Simulation summary

Formula; Method; Remark; Refractive index at 633 nm
amorphous Si at 2.262 g/cm³; r2SCAN with HSE06's shift; "a learned potential made the glass; this method failed a lab check: refractive index"; 4.249
amorphous In50Ga35Zn9Al6 oxide; r2SCAN with HSE06's shift; a learned potential made the glass; 2.000
amorphous Sn–In–O (20.1 at.% Sn, 15.8 at.% In and 64 at.% O); r2SCAN with HSE06's shift; a learned potential made the glass; 2.094
amorphous SiN1.222 (2.775 g/cm3); r2SCAN with HSE06's shift; "a learned potential made the glass; this method failed a lab check: refractive index"; 2.154
amorphous Si:H (75 at.% Si and 25 at.% H, 1.947 g/cm3); r2SCAN with HSE06's shift; "a learned potential made the glass; this method failed a lab check: refractive index"; 3.499
amorphous SiCOH (atomic ratio Si:C:O:H = 11:69:7:13, 2.649 g/cm3); r2SCAN with HSE06's shift; "a learned potential made the glass; this method failed a lab check: refractive index"; 3.116
amorphous Si–Ti–O (31.7 at.% Si, 1.7 at.% Ti and 66.7 at.% O); r2SCAN with HSE06's shift; a learned potential made the glass; 1.487
amorphous SiC (2.720 g/cm3); r2SCAN with HSE06's shift; "a learned potential made the glass; this method failed a lab check: refractive index"; 2.900
amorphous Sn–Ga–Zr–O (18.6 at.% Sn, 10.2 at.% Ga, 6.3 at.% Zr and 65 at.% O); r2SCAN with HSE06's shift; a learned potential made the glass; 2.046
amorphous Zn–Mg–In–Hf–O (14.8 at.% Zn, 13.5 at.% Mg, 13 at.% In, 3.6 at.% Hf and 55.1 at.% O); r2SCAN with HSE06's shift; a learned potential made the glass; 1.976
amorphous In–Zn–Al–O (21.5 at.% In, 15.1 at.% Zn, 6.5 at.% Al and 57 at.% O); r2SCAN with HSE06's shift; a learned potential made the glass; 2.045
amorphous Sn–Ga–Si–Al–O (17.6 at.% Sn, 8.5 at.% Ga, 6.3 at.% Si, 2.8 at.% Al and 64.8 at.% O); r2SCAN with HSE06's shift; a learned potential made the glass; 1.895
amorphous Sn43In31Zn15Si11 oxide; r2SCAN with HSE06's shift; a learned potential made the glass; 2.011
amorphous Sn–In–Ga–O (15.8 at.% Sn, 12.2 at.% In, 8.8 at.% Ga and 63.2 at.% O); r2SCAN with HSE06's shift; a learned potential made the glass; 2.058
amorphous Ga–Sn–In–O (14.7 at.% Ga, 12 at.% Sn, 10.9 at.% In and 62.4 at.% O); r2SCAN with HSE06's shift; a learned potential made the glass; 2.025
amorphous Sn–Zn–Mg–O (21.3 at.% Sn, 10.2 at.% Zn, 7.9 at.% Mg and 60.6 at.% O); r2SCAN with HSE06's shift; a learned potential made the glass; 2.008
amorphous Ga–Sn–O (19.8 at.% Ga, 16.8 at.% Sn and 63.4 at.% O); r2SCAN with HSE06's shift; a learned potential made the glass; 2.006
amorphous Si:H (61 at.% Si and 39 at.% H, 1.819 g/cm3); r2SCAN with HSE06's shift; "a learned potential made the glass; this method failed a lab check: refractive index"; 3.150
amorphous Sn–In–Zn–O (14.3 at.% Sn, 12.7 at.% In, 12.7 at.% Zn and 60.3 at.% O); r2SCAN with HSE06's shift; a learned potential made the glass; 2.105
amorphous In–Ga–Mg–O (25.3 at.% In, 8.7 at.% Ga, 7.5 at.% Mg and 58.5 at.% O); r2SCAN with HSE06's shift; a learned potential made the glass; 2.019
amorphous Sn–In–Ga–Al–O (17.9 at.% Sn, 11.3 at.% In, 4 at.% Ga, 3.3 at.% Al and 63.6 at.% O); r2SCAN with HSE06's shift; a learned potential made the glass; 2.037
amorphous Si:H (60 at.% Si and 40 at.% H, 1.896 g/cm3); r2SCAN with HSE06's shift; "a learned potential made the glass; this method failed a lab check: refractive index"; 3.186
amorphous SiC0.636N0.636 (2.379 g/cm3); r2SCAN with HSE06's shift; "a learned potential made the glass; this method failed a lab check: refractive index"; 2.421
amorphous Zn–In–Sn–O (28.9 at.% Zn, 8.9 at.% In, 6.7 at.% Sn and 55.6 at.% O); r2SCAN with HSE06's shift; a learned potential made the glass; 2.102
amorphous In51Zn40Zr9 oxide; r2SCAN with HSE06's shift; a learned potential made the glass; 2.122
amorphous SiN:H (45 at.% Si, 7 at.% N and 48 at.% H, 2.091 g/cm3); r2SCAN with HSE06's shift; "a learned potential made the glass; this method failed a lab check: refractive index"; 2.980
amorphous Zn67Ga33 oxide; r2SCAN with HSE06's shift; a learned potential made the glass; 1.992
amorphous In–Zn–Hf–O (15.4 at.% In, 13.8 at.% Zn, 11.3 at.% Hf and 59.5 at.% O); r2SCAN with HSE06's shift; a learned potential made the glass; 2.060
amorphous In50Zn30Ga20 oxide; r2SCAN with HSE06's shift; a learned potential made the glass; 2.089
amorphous In–Al–O (26.4 at.% In, 13.6 at.% Al and 60 at.% O); r2SCAN with HSE06's shift; a learned potential made the glass; 1.968
amorphous Zn41Mg30In29 oxide; r2SCAN with HSE06's shift; a learned potential made the glass; 2.002
amorphous In–Sn–Ga–O (18.4 at.% In, 15.8 at.% Sn, 2.6 at.% Ga and 63.2 at.% O); r2SCAN with HSE06's shift; a learned potential made the glass; 2.091